Calculations on LaSc3Co4Ge2Si2 [I4mm] (-2% biaxial strain in the (001) plane) with PBEsol yield a mean density of states in a window of roughly ±0.4 eV centred on E_F of 0.737 states/eV per atom, a strain energy per atom of 3.188 meV per atom and an average in-plane normal stress (+ tensile, − compressive) of -1.811 GPa. Calculations on In7Te10 [R32] (+1.5% biaxial strain in the (0001) plane, other dimensions held) with r2SCANh yield a calculated minimum direct energy gap of 1.856 eV. Calculations on cristobalite-type GeO2 [P41212] (+2% uniaxial strain along [100], other dimensions held) with PBEsol yield a strain energy per atom of 0.645 meV per atom and a uniaxial tensile stress (negative in compression) of 0.826 GPa. With HSE06, we obtain for ordered Mg0.25Hg0.75S [P-43m] an elastic constant C44 of 27.29 GPa, a Poisson's ratio ν_H in the Hill approximation of 0.359, a longitudinal sound velocity v_l (polycrystalline) of 3.665 km/s, a polycrystalline transverse sound velocity of 1.718 km/s and a θ_D^el of 196.7 K. With PBEsol, we obtain for double perovskite NaLa2TaO6 an electron effective mass m* of 2.41 m_0. Calculations on Ti3Se4 [C2/m] with HSE06 (remark: doubtful) yield a magnetic moment per atom of 0.1 μB/atom. With PBEsol+DMFT, we obtain for Co2Pt4AuCu [P4mm] (+1.5% biaxial strain in the (110) plane) a max. long-lived d moment (PM state) of 1.503 Bohr magnetons, a largest instantaneous d-shell magnetic moment of 1.861 Bohr magnetons and an effective mass enhancement of 2.977. With LDA, we obtain for Mg2PbHg4S7 [R3m] (remark: doubtful: it includes the strain energy of another functional's geometry) a ΔE_f of -0.8 eV per atom. With MACE-MPA-0 (machine-learned potential), we obtain for MgIr2N6 [Cmmm] a cell volume per atom of 11 Å³ per atom. With PBEsol, we obtain for CrMnAl2 [P4/mmm] a crystal density of 5.176 g/cm3, an average distance from each atom to its closest neighbor of 2.608 angstrom, a length of lattice vector a of 2.650 angstrom, a cell length c of 7.349 angstrom and an average nearest-neighbor distance at the 12-coordinate Cr site of 2.654 angstrom. Calculations on CdSbO2F [P21/m] with SevenNet-l3i5+D3(BJ) (machine-learned potential) yield a ΔE_f of -1.6 eV per atom. With LDA, we obtain for MgVIr4Ga2 [P4/mmm] a ΔE_f of -0.4 eV per atom. Calculations on Pb2NiF6 [P-3m1] with PBEsol (remark: without LO-TO splitting) yield a highest optical phonon frequency at Γ of 453 cm⁻¹. Calculations on CoPdSn2 [P-3m1] with rSCAN (remark: doubtful: it includes the strain energy of another functional's geometry) yield a ΔE_f of -0.2 eV per atom. With PBEsol, we obtain for Pb3MgHg2Te6 [Cmmm] (at 2 GPa) a mean density of states in a window of roughly ±0.4 eV centred on E_F of 0.287 states/eV per atom. Calculations on Ag4Al [R-3m] (on the lattice of Ag4Sn) with LDA yield a mean density of states in a window of roughly ±0.2 eV centred on E_F of 0.290 states/eV per atom.